Computed values

We ran vdW-DF-cx on the (100) face of La5Ga2 (space group C2/c, monoclinic) (8.0 Å film) (remark: doubtful: it includes the strain energy of another functional's geometry) and found that its surface energy σ is 1.16 J m-2.